Simulation summary

With DLPNO-CCSD(T)/CBS//B3LYP-D4 plus ωB97M-V/SMD solvation, we obtain for the oxidative attack of ClO⁻ on the Si–Si bond of the SiF3–SiH3 cluster model of Si in water (stepwise oxidative pathway, 1 M etchant, 3 added explicit waters) (remark: this method missed its lab check; the change with temperature is unreliable; only the oxidant's O transfer was searched, and its Cl transfer may be much faster) a log10 of the reaction rate per bond in 1/s from the Eyring equation at 80 °C with 1 M etchant of 2.5.
Calculations on aqueous-phase scission of the silicon–oxygen bond in Si(OSiH3)(OH)2-OSiH3 (a molecular model for SiO2) by the HF2⁻ ion (extra explicit waters: 4, etchant: 1 M, mechanism: associative) with r2SCAN-D4/SMD//B3LYP-D4 (remark: this method missed its lab check; the change with temperature is unreliable) yield a log10 of the reaction rate per bond in 1/s from the Eyring equation at 80 °C with 1 M etchant of 6.3.
With ωB97M-V/C-PCM//B3LYP-D4, we obtain for the aqueous oxidation of the Ge-Ge bond of Ge(OGeH3)2(GeH3)-GeH3 (a cluster model of germanium under its native oxide) by H2O2 (stepwise oxidative pathway, 1 M etchant, 3 added explicit waters) (remark: this method missed its lab check; the change with temperature is unreliable; ωB97M-V's barriers for Ge and SiGe are far above those from measured etch rates) a log10 of the reaction rate per bond in 1/s from the Eyring equation at 80 °C with 1 M etchant of -7.8.
With ωB97M-V/C-PCM//B3LYP-D4, we obtain for the aqueous SiF3-OSiH3 + F⁻ reaction (Si–O cleavage, SiO2 cluster model) (extra explicit waters: 2, etchant: 1 M, mechanism: associative) (remark: this method missed its lab check; the change with temperature is unreliable) a log10 of the reaction rate per bond in 1/s from the Eyring equation at 80 °C with 1 M etchant of 5.2.
With ωB97M-V/C-PCM//B3LYP-D4, we obtain for aqueous-phase scission of the silicon–germanium bond in Si(SiH3)2(OH)-GeH3 (a molecular model for SiGe) by the OH⁻ ion (extra explicit waters: 3, etchant: 1 M, mechanism: associative) (remark: this method missed its lab check; the change with temperature is unreliable; ωB97M-V's barriers for Ge and SiGe are far above those from measured etch rates) a log10 of the reaction rate per bond in 1/s from the Eyring equation at 80 °C with 1 M etchant of 5.1.
With PBE0-D3(BJ)/SMD//B3LYP-D4, we obtain for neutral aqueous hydrolysis of Si(CH3)2(NH2)–NHSiH3 (a cluster mimicking SiCN) at the Si–N bond (3 additional explicit water molecules, pure water, associative mechanism) (remark: this method missed its lab check; the change with temperature is unreliable; rough, as its top isn't a saddle; ωB97M-V's Si-N barriers are far below those from measured etch rates) a decadic logarithm of the Eyring–Polanyi rate per bond in s⁻¹ at 80 °C in neat water of -0.4 and a decadic logarithm of the Eyring–Polanyi rate per bond in s⁻¹ at 160 °C in neat water of 0.4.
With PBE0-D3(BJ)/SMD//B3LYP-D4, we obtain for Si–Si cleavage through NH3-assisted water attack on SiH(OH)2-SiH3 (a molecular model of silicon) in aqueous solution (extra explicit waters: 3, etchant: 1 M, mechanism: associative) (remark: this method missed its lab check; the change with temperature is unreliable) a log10 of the reaction rate per bond in 1/s from the Eyring equation at 80 °C with 1 M etchant of 3.9.
With r2SCAN-D4/SMD//B3LYP-D4, we obtain for neutral aqueous hydrolysis of Zr(OH)3–OZr(OH)3 (a cluster mimicking ZrO2) at the Zr–O bond (hydrolysis in pure water, 3 additional explicit water molecules) (remark: this method missed its lab check; the change with temperature is unreliable; the metal has fewer neighbors than in many solids, so may react far more easily than its film; the metal may hold too few waters; ωB97M-V's barriers on metals are below measured ones; forms with a further bridge, which can be much lower, were left out) a decadic logarithm of the Eyring–Polanyi rate per bond in s⁻¹ at 80 °C in neat water of 5.7 and a decadic logarithm of the Eyring–Polanyi rate per bond in s⁻¹ at 160 °C in neat water of 6.8.
With LC-ωPBE-D3(BJ)/SMD//B3LYP-D4, we obtain for the Si-O bond-breaking reaction between the SiON model cluster Si(OH)3-OSi(NH2)3 and water in aqueous solution (3 additional explicit water molecules, pure water, associative mechanism) (remark: this method missed its lab check; the change with temperature is unreliable) a decadic logarithm of the Eyring–Polanyi rate per bond in s⁻¹ at 80 °C in neat water of 0.6 and a decadic logarithm of the Eyring–Polanyi rate per bond in s⁻¹ at 160 °C in neat water of 0.9.
With DLPNO-CCSD(T)/CBS//B3LYP-D4 plus ωB97M-V/SMD solvation, we obtain for H2O2/H3O⁺ oxidation of the Si-Si bond in the silicon cluster model SiH2(SiH3)-SiH3, in water (1 mol dm⁻³ preassociated etchant, 3 further water molecules treated explicitly, oxidation in one elementary step) (remark: this method missed its lab check; another saddle is lower in this method) a lg(k/s⁻¹) per bond from Eyring theory at 25 °C and c(preassociated etchant) = 1 mol/L of -10.3.
Calculations on the aqueous cleavage of the Si-Si bond of SiF3-SiH3 (a cluster model of silicon) by F⁻ with NH4⁺ (3 further explicit waters, etchant at 1 mol/L, its parts already together, associative path) with ωB97M-V/C-PCM//B3LYP-D4 (remark: this method missed its lab check; the change with temperature is unreliable) yield a lg(k/s⁻¹) per bond from Eyring theory at 80 °C and c(preassociated etchant) = 1 mol/L of -0.1.
Calculations on scission of the Sn-O bond of Sn(OH)3-OGa(OH)2(H2O) by HCl in aqueous medium, with Sn(OH)3-OGa(OH)2(H2O) a cluster model of an oxide of In, Ga, Zn or Sn such as IGZO or ITO (1 M pre-complexed etchant, +3 explicit H2O, new metal-ligand bond forms first) with LC-ωPBE-D3(BJ)/SMD//B3LYP-D4 (remark: this method missed its lab check; the change with temperature is unreliable; the metal has fewer neighbors than in many solids, so may react far more easily than its film; the metal may hold too few waters; ωB97M-V's barriers on metals are below measured ones; forms with a further bridge, which can be much lower, were left out) yield a lg(k/s⁻¹) per bond from Eyring theory at 80 °C and c(preassociated etchant) = 1 mol/L of 4.8.